DFT results

Y5Si3 (P63/mcm), Pb substituting for Si, 1 in 12 by PET-MAD-S 1.6 (machine-learned potential) -> ΔE<sub>sub</sub> 0.32 eV
Hf<sub>2</sub>Cu<sub>2</sub>Ga (P4/mbm, No. 127), Ga-site Ge, sublattice concentration 1/6 by PET-OMAD-S (machine-learned potential) -> ΔE<sub>sub</sub> -0.13 eV
SrHfO<sub>3</sub> (Cmcm, No. 63), Sr-site In (4-fold site), sublattice concentration 1/8 by vdW-DF-C09 (remark: doubtful: it includes the strain energy of another functional's geometry) -> ΔE<sub>sub</sub> 5.55 eV
YScPt<sub>2</sub> (P2<sub>1</sub>/m, No. 11), Y-site Ta, sublattice concentration 1/8 by r2SCAN -> ΔE<sub>sub</sub> 1.92 eV
ZrCo<sub>3</sub>B<sub>2</sub> (R-3m, No. 166), Zr-site Ta (site 1 of 2), sublattice concentration 1/6 by r2SCAN+SOC -> ΔE<sub>sub</sub> 0.50 eV
3R beta-CuCNS, N-site Ge, sublattice concentration 1/13 by MACE-MPA-0 (machine-learned potential) -> ΔE<sub>sub</sub> 3.17 eV
Cs<sub>3</sub>TeO<sub>3</sub>F<sub>3</sub> (R3, No. 146), F-site Cl, sublattice concentration 1/9 by PBEsol -> ΔE<sub>sub</sub> 1.95 eV
chalcopyrite-type ZnSnSb<sub>2</sub>, Zn-site Hf, sublattice concentration 1/8 by SevenNet-l3i5 (machine-learned potential) -> ΔE<sub>sub</sub> 0.78 eV
Cd5ZnTe6 (R3), Se substituting for Te (site 3 of 4), 1 in 12 by MACE-MPA-0+D3(BJ) (machine-learned potential) -> ΔE<sub>sub</sub> -0.46 eV
Sr<sub>4</sub>Pd<sub>5</sub>Zn<sub>3</sub> (P-6m2, No. 187), Zn-site In (site 2 of 2), sublattice concentration 1/9 by r2SCAN+SOC (remark: doubtful: it includes the strain energy of another functional's geometry) -> ΔE<sub>sub</sub> -0.12 eV
Sc<sub>3</sub>Pt<sub>7</sub>Si<sub>4</sub> (P-1, No. 2), Sc-site Hf (16-fold site), sublattice concentration 1/6 by HSE06 -> ΔE<sub>sub</sub> 0.92 eV
beta-Ti<sub>3</sub>Au, Au-site Hf, sublattice concentration 1/8 by PBEsol -> ΔE<sub>sub</sub> 2.59 eV